crystal & space group & case & theory & remark & result & lab value \\
\hline
C15 ScAl$_2$ & - & - & r²SCAN+rVV10 & - & ΔE$_f$ -0.53 eV per atom & formation enthalpy = -141.6 kJ/mol (reaction calorimetry) \\
Ca3SbBO3 & P63/mmc & - & DD-RSH-CAM with spin-orbit coupling & - & computed excess of the smallest direct bandgap over the fundamental bandgap at the DD-RSH-CAM level 0.29 eV & - \\
FePdSb$_6$ & Pn$\bar{3}$, #201 & - & r2SCAN meta-GGA & - & mean atomic volume 24.6 Å^3/atom & - \\
beta-diniobium carbide (2$\bar{1}$$\bar{1}$2) surface & P$\bar{3}$1m, #162 & - & r2SCAN meta-GGA & - & work function φ 2.98 eV & - \\
InMo$_6$Se$_4$S$_4$ (101) surface & P1, #1 & - & r2SCAN meta-GGA & - & surface energy 0.48 J m⁻² & - \\
LiNi4Cu7 & P4mm & - & r2SCAN meta-GGA & - & mean atomic volume 11.1 Å^3/atom & - \\
K2SnSe3 & P-1 & - & HSE06 hybrid DFT & - & computed bandgap energy 2.67 eV & - \\
Bi4GeTe7 & P-3m1 & (0001) surface & r²SCAN+rVV10 & - & surface energy 0.16 J m⁻² & - \\
HgCd$_2$O$_3$ & R$\bar{3}$m, #166 & - & an optimally tuned hybrid (PBE-based) & - & tuned SR EXX fraction 18.8 %; quadratic spread of the Wannier function used to tune the functional 1.17 Å² & - \\
CaGaF$_5$ & C2/c, #15 & - & HSE06 hybrid DFT & - & computed smallest direct band-gap energy E$_g$,dir 8.41 eV & - \\
Cs$_3$ReN$_3$ & P2$_1$/c, #14 & - & r2SCAN meta-GGA & - & net magnetization 0.00 μ_B/atom & - \\
Ca$_2$NiTeO$_6$ & P2$_1$/c, #14 & - & r²SCAN+U+rVV10 & - & B$_0$ 156 GPa & - \\
MoNiP$_2$ (10$\bar{1}$3) surface & P6$_3$/mmc, #194 & - & r2SCAN meta-GGA & on (10−13), O next to Mo, H to P & r²SCAN co-adsorption energy of adjacent H$_2$O fragments -1.38 eV & - \\
Gd$_4$Te$_7$ & P2, #3 & - & HSE06 hybrid DFT & - & computed smallest direct band-gap energy E$_g$,dir 0.80 eV & - \\
scandium(III) selenide (Sc$_2$Se$_3$) & Fddd, #70 & - & a fit to the RPA's screening (on r²SCAN's bands) & - & screening parameter 1.24 Å⁻¹ & - \\
SrTi2O5 & Cmcm & - & r2SCAN meta-GGA & - & D$_{calc}$ 4.48 g/cc; energy relative to competing phases 65 meV per atom; E$_{coh}$ 6.51 eV per atom & - \\
Sr$_2$MnSi$_2$O$_7$ melilite & - & - & HSE06 hybrid DFT & - & computed bandgap energy 4.33 eV & - \\
HgCdTeSe (02$\bar{2}$1) surface & R3m, #160 & - & r²SCAN+rVV10 & - & surface energy 0.41 J m⁻² & - \\
wurtsalt ZnZrN$_2$ & P3m1, #156 & - & r²SCAN+rVV10 & - & computed smallest direct band-gap energy E$_g$,dir 3.09 eV & - \\
La2Pd4Al3 & C2/m & (20-1) surface & r2SCAN meta-GGA & - & surface energy 0.65 J m⁻² & - \\
Ti$_4$CN$_3$ & Pm$\bar{3}$m, #221 & - & r2SCAN meta-GGA & - & elongation ratio of the Wulff shape 1; flatness of the crystal's equilibrium form 1; mean specific surface energy of the Wulff polyhedron 1.518 J m⁻²; formation energy E$_f$ of 5 nm NPs -1.591 eV per atom & - \\
Na$_6$MgO$_4$ & P6$_3$mc, #186 & - & HSE06 hybrid DFT & - & computed bandgap energy 3.80 eV & - \\
Ru$_5$Ir$_4$ & R$\bar{3}$m, #166 & - & r2SCAN meta-GGA & - & mean atomic volume 13.8 Å^3/atom & - \\
CaNi3 & R-3m & - & DFT-LDA & - & mean atomic volume 13.3 Å^3/atom & - \\